{"compound": "RuO(Me-amd) adsorbed on the Ru(10-11) surface", "system": "Me-amd: N,N'-dimethylacetamidinate", "method": "rev-vdW-DF2", "intra-adsorbate Ru–N bond length [Å]": 2.11, "intra-adsorbate Ru–O bond length [Å]": 2.01}